## orthorhombic Mo3CoB3 (space group Cmcm)
AM05 results
density of states within about 0.4 eV of the Fermi energy: 0.469 states/eV per atom

## tetragonal HfZrC2 (space group P4/mmm)
DFT-PBEsol results
mean atomic volume: 12.5 Å³/atom

## Ba3SrZr2O8 (space group Amm2)
DFT-PBEsol results
remark: doubtful
hole effective mass (harmonic mean over directions): 1.775 m0

## orthorhombic Ni2InSb (space group Pmn2_1), (100)-oriented surface, 7.6 Å thick film
AM05 results
work function: 4.26 eV

## monoclinic SiGe (space group C2/m)
DFT-PBE results
mean atomic volume: 22.1 Å³/atom

## rhombohedral PbSnSTe (space group R3m), (11-20)-oriented surface, 4.4 Å thick film
DFT-HSE06 results
computed band-gap energy: 1.84 eV

## CoRuAl2 (space group P4/mmm), (110) surface, 10.3 Å film
DFT-r2SCAN results
density of states within about 0.2 eV of the Fermi energy: 0.664 states/eV per atom

## TiNbO4 (space group Pnc2), (010) surface, 7.0 Å film
DFT-r2SCAN results
remark: doubtful
work function: 4.36 eV

## cubic Ba4GeBr4 (space group P-43m)
DFT-PBEsol results
computed gap between the highest occupied and lowest unoccupied levels: 0.048 eV

## α-cristobalite GeO2, neutral Ge vacancy defect (VGe), 24 atoms per supercell
DFT-PBEsol results
average outward displacement of the defect's nearest neighbors: -0.394 Å
largest displacement magnitude among host-lattice atoms: 0.727 Å

## hexagonal antiperovskite Ba3NSb (space group P6_3/mmc), (11-20)-oriented surface, 11.4 Å thick film
RPBE results
ionization potential (IP): 1.24 eV

## C15 YIr2, Ni atom occupying an Ir lattice site (NiIr), substitution level 1/16
DFT-PBEsol results
density of states within about 0.4 eV of the Fermi energy: 0.708 states/eV per atom

## Sn3H, sheet, with Br for the outermost H
DFT-PBEsol results
computed band-gap energy: 0.00 eV

## Sn2SSe (space group P21/m), sheet, 1 layer
rev-vdW-DF2 results
CBM depth below vacuum: 3.58 eV

## Al2GaNP2 (space group P3m1), (11-20) surface, 5.5 Å film
HSE03 results
computed band-gap energy: 1.28 eV

## ε-Ti2N (space group P42/mnm), (100) surface, 7.4 Å film
SevenNet-0 (machine-learned potential) results
surface energy γ: 2.44 J m⁻²

## SrNbO3 (space group Pnma)
DFT-PBEsol results
density of states within about 0.4 eV of the Fermi energy: 0.258 states/eV per atom

## monoclinic Mo6C5 (space group C2/m)
DFT-PBE results
density of states within about 0.4 eV of the Fermi energy: 0.600 states/eV per atom

## TiCoNi2Si2 (space group Pmc21), (010) surface, 13.7 Å film
PET-OMat-S (machine-learned potential) results
surface energy γ: 2.08 J m⁻²

## cubic AuSn2 (space group Fm-3m), (111)-oriented surface, 7.7 Å thick film
revPBE results
work function: 3.80 eV

## monoclinic Fe3NiB4 (space group Pm), C atom occupying a B lattice site (CB) (site 1 of 4), 12.5% C-doped
DFT-PBEsol results
cell length a: 3.957 Å
b lattice parameter: 2.904 Å
lattice parameter c: 5.323 Å
average distance from the dopant site to its 2 nearest neighbors: 1.720 Å
volume change per atom: -0.791 %

## orthorhombic ZrTiSi2 (space group Pmc2_1)
PET-MAD-S 1.6 (machine-learned potential) results
enthalpy of formation: -0.86 eV/atom

## SnGeO4, (001) film, about 8 Å thick ({101} on the underlying tetragonal axes)
WC results
CBM depth below vacuum: 6.40 eV

## hcp Sc
DFT-PBEsol results
density of states within about 0.4 eV of the Fermi energy: 1.697 states/eV per atom
direction-averaged ωp: 3.953 eV
intraband plasma frequency ωp (E ∥ ab): 3.219 eV
unscreened plasma frequency along c: 5.114 eV
ρ0λ averaged over transport directions: 8.664 10⁻¹⁶ Ω m²
ρλ perpendicular to the c-axis: 13.59 10⁻¹⁶ Ω m²

## monoclinic Pd4Ni2Sn2Ge (space group Pm)
optB88-vdW results
density of states within about 0.4 eV of the Fermi energy: 0.416 states/eV per atom

## monoclinic HfZrP2Cl2 (space group Pm)
r2SCAN+rVV10 results
remark: doubtful
hole effective mass (harmonic mean over directions): 1.373 m0

## tetragonal Ca4P2O (space group I4/mmm), (100)-oriented surface, 6.8 Å thick film
DFT-r2SCAN results
average nearest-neighbor distance: 2.508 Å
z_max − z_min of the slab's atomic positions: 4.968 Å
closest atom–atom distance: 2.243 Å

## hcp Ir (space group P63/mmc), (0001) surface, 11.1 Å film
CHGNet 0.3.0 (machine-learned potential) results
surface energy γ: 1.70 J m⁻²

## L12 Pd3Pt (space group Pm-3m)
DFT-PBE results
Voigt–Reuss–Hill shear modulus: 51.58 GPa
Young's modulus (Voigt–Reuss–Hill average): 141.8 GPa
mixing energy relative to Pd and Pt in the Fm-3m structure: -22.94 meV per atom
Poisson's ratio (Voigt–Reuss–Hill average): 0.375
vL (polycrystal): 4.303 km s⁻¹
polycrystalline transverse sound velocity: 1.924 km s⁻¹

## trigonal CoPd (space group P-3m1), (10-10)-oriented surface, 9.1 Å thick film
vdW-DF2 results
magnetic moment per atom: 1.04 μB per atom

## tetragonal LuNi2B2C (space group I4/mmm), (100)-oriented surface, 3.4 Å thick film
DFT-PBE results
work function: 4.27 eV

## rhombohedral Sr2CaGa3Ge3H3 (space group R3)
revPBE+D3(BJ) results
hole effective mass (harmonic mean over directions): 0.223 m0
ΔE_mix vs. P3m1 CaGaGeH and P3m1 SrGaGeH: 2.052 meV per atom